First-principles data

| formula | space group | system | functional | remark | ionisation energy [eV] |
|---|---|---|---|---|---|
| thortveitite (scandium pyrosilicate) | No. 12 | (110) surface plane, 2 O termination above Sc, from the bulk band edges | r2SCAN | - | 7.90 |
| H-type lanthanum pyrosilicate(001) slab | - | O termination above LaO₃, from the bulk band edges | r2SCAN | - | 6.63 |
| tetragonal copper iron tin selenide (Cu₂FeSnSe₄) | No. 121 | (101) surface plane, a half-occupied layer of Sn termination above Se, from the bulk band edges | r2SCAN | - | 5.36 |
| monoclinic Pb₃SI₃Br(001) slab | No. 11 | I termination above Br, from the bulk band edges | r2SCAN+rVV10 | - | 5.99 |
| tetragonal Cu₃In₃SiSe₈(100) slab | No. 81 | a half-occupied layer of CuIn₂ termination above 2 Se, from the bulk band edges | r2SCAN+rVV10 | - | 5.34 |
| monoclinic lanthanum orthotantalate(012) slab | - | O termination above 2 O, from the bulk band edges | r2SCAN | - | 6.94 |
| monoclinic Ba₃Ga₁₀GeO₂₀(110) slab | No. 12 | O termination above Ga and O, from the bulk band edges | r2SCAN | - | 7.14 |
| orthorhombic AsPO₅(011) slab | No. 19 | O termination above O, P and 2 O, from the bulk band edges | r2SCAN | - | 8.98 |
| orthorhombic barium digermanide (BaGe₂) | No. 62 | (101) surface plane, Ge termination above BaGe₃, from the bulk band edges | HSE06 | - | 3.89 |
| ilmenite nickel titanium oxide(101̄4) slab | - | O termination above 2 O, from the bulk band edges | HSE06 | - | 7.83 |
| monoclinic Sb₂F₇(011) slab | No. 11 | a half-occupied layer of F termination above a half-occupied layer of F and F, from the bulk band edges | r2SCAN+rVV10 | - | 8.70 |
| monoclinic calcium hafnium oxide Ca₄Hf₄O₁₁(010) slab | No. 6 | 2 O termination above 2 Hf, 2 O and Ca₂O₂, from the bulk band edges | HSE06 | - | 2.65 |
| lindbergite (MnC₂O₄·2H₂O) | - | (201̄) surface plane, 2 H termination above O and MnC₂O₄, from the bulk band edges | HSE06 | - | 5.36 |
| rhombohedral BiSb₃Te₆(0001) slab | No. 166 | 4 Te termination above BiSb₃, from the bulk band edges | r2SCAN+rVV10 | - | 4.77 |
| hexagonal W₂SeS₃(0001) slab | No. 187 | S termination above W, S, S, W, S and S, from the bulk band edges | HSE06 | - | 5.42 |
| tetragonal Zn₂SnGeAs₄(110) slab | No. 82 | ZnSnAs₂ termination above As, from the bulk band edges | r2SCAN | - | 5.00 |
| aluminium cyclohexaphosphate (AlP₃O₉) | - | (100) surface plane, 2 O termination above Al, from the bulk band edges | r2SCAN | - | 8.32 |
| spinel Y₂CdS₄(110) slab | - | a half-occupied layer of Y termination above S, from the bulk band edges | HSE06 | - | 5.94 |
| theta-aluminium oxide(001) slab | - | O termination above Al, from the bulk band edges | HSE06 | - | 9.19 |
| orthorhombic Sb₄Se₃S₃(011) slab | No. 26 | S termination above S, from the bulk band edges | HSE06 | - | 6.23 |
| tetragonal Ba₂Cu₂CoO₂S₂(101) slab | No. 139 | S termination above Cu, from the bulk band edges | r2SCAN | - | 3.41 |
| KAlTe2 | I4/mcm | (101) surface, ending in Te over KAl, from the bulk band edges | r2SCAN+rVV10 | - | 5.08 |
| hexagonal potassium magnesium oxide K₆MgO₄(101̄0) slab | No. 186 | K termination above 2 K, from the bulk band edges | r2SCAN | The ionisation energy lies outside the usual range, so it may be wrong | 1.67 |
| tetragonal potassium tetrafluoroargentate (KAgF₄) | No. 140 | (100) surface plane, 2 F termination above KAg, from the bulk band edges | HSE06 | - | 9.77 |
| MgS2O7 | P-1 | (010) surface, ending in half a plane of Mg over O, from the bulk band edges | HSE06 | - | 10.02 |
| CaTe2O5 | P21/c | (010) surface, ending in O (out of TeO) over Ca, Te, Te (out of TeO) and O, from the bulk band edges | r2SCAN | - | 6.16 |
| monoclinic barium tungsten sulfide BaWS₄(001) slab | No. 14 | S termination above S and S, from the bulk band edges | HSE06 | - | 6.79 |
| Ga2SnSe4 | Cccm | (010) surface, ending in half a plane of Sn over Se, from the bulk band edges | HSE06 | - | 5.38 |
| Sr5Al2As6 | Pbam | (041) surface, ending in Al over As, from the bulk band edges | HSE06 | - | 3.77 |
| T′-neodymium copper oxide(001) slab | - | a half-occupied layer of CuO₂ termination above Nd, from the bulk band edges | r2SCAN | 4f levels left out | 6.20 |
| monoclinic MgCoP₄O₁₂(001) slab | No. 15 | 2 O termination above O, from the bulk band edges | r2SCAN+U | - | 8.73 |
| H-lanthanum orthoborate(101̄) slab | - | 2 O termination above B, from the bulk band edges | HSE06 | - | 6.93 |